DFT results

DFT-r2SCAN predicts that tetragonal Zn₄S₃Te [P-4m2, #115] (remark: without LO-TO splitting) has a highest phonon wavenumber at q = 0 (without LO–TO splitting) of 315 cm-1. DFT-r2SCAN predicts that monoclinic Zn₃Cd₃S₂Te₄ [Cm, #8] (remark: without LO-TO splitting) has a highest phonon wavenumber at q = 0 (without LO–TO splitting) of 277 cm-1. PET-OMAD-S (machine-learned potential) gives trigonal Ga₃Cu₂ [P-3m1, #164] (+1.5% strain applied along the [0001] axis) (remark: without LO-TO splitting) a highest phonon wavenumber at q = 0 (without LO–TO splitting) of 204 cm-1. PET-OMat-S (machine-learned potential) gives tetragonal InAu₂Y₃ [P4/mmm, #123] (-2% equibiaxial strain in (100)) (remark: without LO-TO splitting) a highest phonon wavenumber at q = 0 (without LO–TO splitting) of 166 cm-1. r2SCAN+D3(BJ)-ATM gives tetragonal CuBS₂ [I-42d, #122] (+2.25% equibiaxial strain in (100)) (remark: without LO-TO splitting) a highest phonon wavenumber at q = 0 (without LO–TO splitting) of 641 cm-1. optPBE-vdW gives tetragonal AlZn₂NaTe₄ [I-42m, #121] (remark: without LO-TO splitting) a highest phonon wavenumber at q = 0 (without LO–TO splitting) of 295 cm-1. DFT-PBEsol predicts that monoclinic Sn₂Be₂P₃As [C2, #5] (-2.4% equibiaxial strain in (001)) (remark: without LO-TO splitting) has a highest phonon wavenumber at q = 0 (without LO–TO splitting) of 628 cm-1. MACE-MPA-0 (machine-learned potential) predicts that Sr2HfAlO6 [Fm-3m] (remark: without LO-TO splitting) has a highest phonon wavenumber at q = 0 (without LO–TO splitting) of 737 cm-1.